1. single Cl atom inserted into amorphous Ta₇₅Si₂₅, in one cell, at the highest saddle of the easiest endless path, with nearby atoms Ta 2.33, Ta 2.34, Ta 2.40, Ta 2.41, Ta 2.95 Å away: r²SCAN (remark: a learned potential made the glass; no mode is imaginary here, as the unstable one also moves the host) lowest of the three local vibrational mode (LVM) frequencies of Cl in the frozen host 224 1/cm, middle of the three Cl normal-mode frequencies in a rigid host 337 1/cm, frequency of the highest of three localized Cl vibrations with the host held fixed 432 1/cm